formula	space group	system	method	frequency below which heat is carried (50%) [cm-1]	frequency below which heat is carried (90%) [cm-1]
orthorhombic MnTi2SbO8	Cmmm, no. 65	temperature: 300 K	r2SCAN+U	110	272
orthorhombic Li2SnTeO6	Pnn2, no. 34	temperature: 300 K	r²SCAN	57	148
triclinic AgCo2F6	P-1, no. 2	temperature: 300 K	r2SCAN+U	61	199
CaAl2P2	P63/mmc	at 300 K	r²SCAN	117	207
hexagonal MgAs2O6	P6_3/mcm, no. 193	temperature: 600 K	r²SCAN	108	385
tetragonal CaAg2F8	I422, no. 97	temperature: 300 K	r²SCAN	38	145
monoclinic Ca5Si2N6	C2/c, no. 15	temperature: 600 K	r²SCAN	139	701
ThB4O8	C2/c	at 600 K	r²SCAN	99	611
FeRuP4	P2/m	at 600 K	r²SCAN	148	300
NiAs-type AlP	-	temperature: 300 K	r²SCAN	145	279
trigonal InHfSbO6	P-31c, no. 163	temperature: 300 K	r²SCAN	56	182
clinopyroxene ZnSiO3	-	temperature: 300 K	r²SCAN	76	418